compound	space group	case	functional	Fe acceptor level depth from the VBM or CBM, whichever is closer [eV]
lutetium sulfide	Ia-3	Fe_Lu center	derived from HSE06, and from the study of a defect (r2SCAN, against HSE06's band edges)	1.59